Calculated properties

- gas-phase reaction Ti(NEtMe)(OMe)3 → Ti(NHMe)(OMe)3 + C2H4: PBE0-D3(BJ) (remark: not checked against measurements) reaction enthalpy at 298 K 98.2 kJ/mol, ΔS_rxn at 298 K and 1 bar 172 J/(mol K)
- gas-phase reaction La(NMe2)3 + H2O → La(NMe2)2(OH) + HNMe2: r²SCAN-D4//PBE0-D3(BJ) (remark: not checked against measurements) reaction enthalpy at 298 K -70.4 kJ/mol
- gas-phase reaction HfCp2Cl2 + HF → HfCp2FCl + HCl: ωB97M-V//PBE0-D3(BJ) reaction enthalpy at 298 K -12.4 kJ/mol, ΔG_rxn at 298 K and 1 bar -16 kJ/mol, ΔG_rxn at 500 K and 1 bar -18 kJ/mol, ΔG_rxn at 700 K and 1 bar -21 kJ/mol
- gas-phase reaction ZnCl(NHMe) → ZnHCl + HN=CH2: CCSD(T)//PBE0-D3(BJ) (remark: not checked against measurements) reaction enthalpy at 298 K 107.3 kJ/mol
- gas-phase reaction InMe2(dmp) + HF → InMeF(dmp) + CH4, dmp: 3-dimethylaminopropyl: PBE0-D3(BJ) (remark: not checked against measurements) reaction enthalpy at 298 K -123.8 kJ/mol, ΔS_rxn at 298 K and 1 bar -4 J/(mol K)
- gas-phase reaction Ru(EtCp)2 + HF → Ru(EtCp)F + EtCpH: r²SCAN-D4//PBE0-D3(BJ) (remark: not checked against measurements) reaction enthalpy at 298 K 229.4 kJ/mol
- gas-phase abstraction reaction of H atoms with SiH2I2 to give SiHI2 and H2: ωB97M-V//ωB97X-D3(BJ) enthalpy of reaction at 298 K -64.4 kJ/mol, reaction Gibbs free energy (T = 100 °C, p = 1 bar) -73.8 kJ/mol, reaction Gibbs free energy (T = 200 °C, p = 1 bar) -76.4 kJ/mol, reaction Gibbs free energy (T = 300 °C, p = 1 bar) -78.9 kJ/mol, reaction Gibbs free energy (T = 400 °C, p = 1 bar) -81.3 kJ/mol
- gas-phase reaction SiH(NMe2)3 → Si(NMe2)2 + HNMe2: ωB97M(2)//PBE0-D3(BJ) (remark: not checked against measurements) reaction enthalpy at 298 K 194.7 kJ/mol
- formation of V(SiH3)(OH)Cl3 from VOCl3 and SiH4 via gas-phase addition: CCSD(T)//ωB97X-D3(BJ) (remark: not checked against measurements; a species has a lower, rearranged form) enthalpy of reaction at 298 K 95.0 kJ/mol
- the gas-phase reaction AlH(N(CH3)2)2 → AlH(N(CH3)2)(CH3N) + CH3: PBE0-D3(BJ) (remark: not checked against measurements) reaction enthalpy at 298 K 351.8 kJ/mol, ΔS_rxn (298 K, 1 bar) 190 J/(mol K)
- gas-phase oxidative addition of H2O to W(CO)5 to form WH(OH)(CO)5: PBE0-D3(BJ)//ωB97X-D3(BJ) (remark: the same calculation in ωB97M-V missed its lab check on transition metals' reaction enthalpies) enthalpy of reaction at 298 K -3.2 kJ/mol
- gas-phase reaction ZnH(tBu) → Zn + isobutane: ωB97M-V//PBE0-D3(BJ) (remark: not checked against measurements) reaction enthalpy at 298 K -60.8 kJ/mol, ΔG_rxn at 298 K and 1 bar -94 kJ/mol, ΔG_rxn at 500 K and 1 bar -116 kJ/mol, ΔG_rxn at 700 K and 1 bar -137 kJ/mol
- gas-phase protolysis Mo(N(CH3)2)4 + CH3OH → Mo(N(CH3)2)3(CH3O) + HN(CH3)2: ωB97M-V//ωB97X-D3(BJ) (remark: this method missed its lab check on transition metals' reaction enthalpies) enthalpy of reaction at 298 K -17.4 kJ/mol, reaction Gibbs free energy (T = 100 °C, p = 1 bar) -27.5 kJ/mol, reaction Gibbs free energy (T = 200 °C, p = 1 bar) -30.1 kJ/mol, reaction Gibbs free energy (T = 300 °C, p = 1 bar) -32.6 kJ/mol, reaction Gibbs free energy (T = 400 °C, p = 1 bar) -35.0 kJ/mol
- gas-phase reaction SiF3(NEtMe) → SiHF3 + MeN=CHMe: CCSD(T)//PBE0-D3(BJ) (remark: not checked against measurements) reaction enthalpy at 298 K 146.4 kJ/mol
- gas-phase reaction TiCpCl3 → TiCpCl2 + Cl: ωB97M(2)//PBE0-D3(BJ) (remark: not checked against measurements) reaction enthalpy at 298 K 359.7 kJ/mol
- gas-phase reaction SnH3(NHMe) → SnH4 + HN=CH2: CCSD(T)//PBE0-D3(BJ) (remark: not checked against measurements) reaction enthalpy at 298 K 88.9 kJ/mol